r2SCAN meta-GGA predicts that LaAg4ZnAl2 [R-3m] has a shortest Ag–Zn distance of 2.59 angstrom, a shortest Ag–Al distance of 2.62 angstrom and a shortest La–Ag distance of 3.24 angstrom.

r2SCAN+rVV10 predicts that Cs₄Y₃USe₈ [R3̄m] has a shortest Y–Se distance of 2.89 angstrom, a shortest U–Se distance of 2.95 angstrom and a shortest Cs–Se distance of 3.54 angstrom.